First-principles data

1. gold tin antimonide AuSn2Sb (R-3m), (10-10) face, film thickness 4.8 Å: HSE density of states within about 0.2 eV of the Fermi energy 0.239 states/eV per atom
2. hexagonal NbSi2, (0001) face, film thickness 13.1 Å: r²SCAN density of states within about 0.2 eV of the Fermi energy 0.609 states/eV per atom
3. Sc-V compound ScV2 (I4/mmm), (110) face, film thickness 9.0 Å: GGA-PBEsol density of states within about 0.2 eV of the Fermi energy 1.368 states/eV per atom
4. scandium bismuth telluride Sc3BiTe2 (I4/mmm), (110) face, film thickness 11.7 Å: HSE density of states within about 0.2 eV of the Fermi energy 0.506 states/eV per atom
5. V2NAs (P63/mmc), (11-20) face, film thickness 6.1 Å: HSE density of states within about 0.2 eV of the Fermi energy 0.406 states/eV per atom
6. Ta4WRu (P4/mmm), (110) surface, 4.5 Å film: optB88-vdW density of states within about 0.2 eV of the Fermi energy 1.379 states/eV per atom
7. Sr-La-Co compound SrLaCo (Cmcm), (001) face, film thickness 9.8 Å: HSE density of states within about 0.2 eV of the Fermi energy 0.568 states/eV per atom
8. Ti3Nb2C2N3 (I4/mmm): r²SCAN density of states within about 0.2 eV of the Fermi energy 0.387 states/eV per atom
9. Hf-Ir-Co-In compound HfIrCoIn (F-43m), (110) face, film thickness 9.0 Å: HSEsol density of states within about 0.2 eV of the Fermi energy 0.266 states/eV per atom, DOS spin polarization near E_F 41.16 %, maximum local spin moment 1.688 μ_B
10. Nb-Mo-Ru compound Nb6Mo5Ru (Immm), (001) face, film thickness 13.5 Å: r²SCAN density of states within about 0.2 eV of the Fermi energy 0.694 states/eV per atom
11. Np-Pt-In compound Np2Pt2In (P4/mbm), (100) face, film thickness 7.6 Å: HSE (remark: not the ground state) density of states within about 0.2 eV of the Fermi energy 0.455 states/eV per atom, DOS spin polarization near E_F 36.17 %, maximum local spin moment 3.777 μ_B
12. NbSiSb (P4/nmm), (101) face, film thickness 6.6 Å: r²SCAN density of states within about 0.2 eV of the Fermi energy 0.783 states/eV per atom